## Ba2Lu2O5 [Ima2, orthorhombic]
HSE06 results
volume: 17.9 Å³ per atom

## W4Si8N16Se3 [P-1, triclinic]
r²SCAN+rVV10 results
volume: 13.1 Å³ per atom

## SmErCl6 [P-3, trigonal]
r²SCAN results
volume: 24.3 Å³ per atom

## LuAlO3 [C2/m]
HSE06 results
volume: 12.4 Å³ per atom